Crystal  Space group  System  Functional  Remark  Energy relative to the Fm-3m order [meV/atom]
Sr2ZrTiO6  P4/mmm  P4/mmm order with 67% unlike pairs  rigid-ion Morse (force field)  -  9.691
BaCaTi2O6  P4/mmm  P4/mmm order with 33% unlike pairs  PBE  doubtful: it includes the strain energy of another functional's geometry  -17.04
Ba2ZrSnO6  P4/mmm  P4/mmm atomic arrangement with 33% mixed pairs  rigid-ion Morse (force field)  -  2.689
ordered W0.5Mo0.5O3  P4/mmm  P4/mmm atomic arrangement with 67% mixed pairs  r2SCAN  -  -0.431
LiSr2ReO6  P4/mmm  P4/mmm atomic arrangement with 67% mixed pairs  LDA  doubtful: it includes the strain energy of another functional's geometry  198.2
Cs2HgSe  Pm-3m  -  revTPSS  doubtful: it includes the strain energy of another functional's geometry  74.65
Pb2TiSnO6  P4/mmm  P4/mmm order with 33% unlike pairs  PET-MAD-S 1.6 (machine-learned potential)  -  9.679
Ba2SnPbO6  P4/mmm  P4/mmm atomic arrangement with 33% mixed pairs  MACE-MPA-0 (machine-learned potential)  -  4.305
cesium sodium yttrium chloride  P4/mmm  P4/mmm atomic arrangement with 67% mixed pairs  HSEsol  doubtful: it includes the strain energy of another functional's geometry  43.77
ordered Ba0.5Sr0.5HfO3  P4/mmm  P4/mmm atomic arrangement with 33% mixed pairs  PBE  -  -3.533
Cs2AuAsI6  P4/mmm  P4/mmm atomic arrangement with 67% mixed pairs  PBEsol  -  5.176
MnNi2Sb  P4_2/mmc  -  PBEsol  not the ground state; doubtful: it includes the strain energy of another functional's geometry  145.7
Li2CaSi  Pm-3m  -  TPSS  doubtful: it includes the strain energy of another functional's geometry  264.9